Computed values

Calculations on Mg4AgAl (I422, No. 97) with r²SCAN yield an imaginary part of the interband dielectric function at 3 eV of 5.9 and an imaginary part of the interband dielectric function at 5 eV of 1.3.